DFT results

## SrSnSe2 (No. 166)
GGA-PBEsol results
remark: without LO-TO splitting
ω_max(Γ): 149 cm^-1

## In4Ga3P3As4 (No. 160), +3% strain along [0001], no Poisson relaxation
PET-OMat-S (machine-learned potential) results
remark: without LO-TO splitting
ω_max(Γ): 321 cm^-1

## Ta3W2Ti (No. 123)
PET-OMat-S (machine-learned potential) results
remark: without LO-TO splitting
ω_max(Γ): 213 cm^-1

## MnGaSi (No. 139)
GGA-PBEsol results
remark: without LO-TO splitting
ω_max(Γ): 462 cm^-1